NiPd8Pt3 (No. 1) was studied in hybrid DFT (HSE06) (remark: doubtful: it includes the strain energy of another functional's geometry), where its formation energy referenced to the C2/m phases of Pd2Ni and Pd2Pt equals -23.28 meV atom⁻¹.